Computed values

SrHfP$_{2}$ (space group R$\bar{3}$m)
functional: DFT (r2SCAN)
theoretical density: 5.99 g/cm3
energy relative to the most stable decomposition products: -57 meV atom⁻¹
atomization energy per atom: 5.13 eV/atom
D(E$_{F}$): 0.09 per eV per atom

wurtzite CdS (space group P63mc)
functional: DFT (r2SCAN)
theoretical density: 4.72 g/cm3
atomization energy per atom: 2.82 eV/atom
expt.: density 4.82 g/cm³ (hexagonal, 298 K), cohesive energy 132 kcal/mol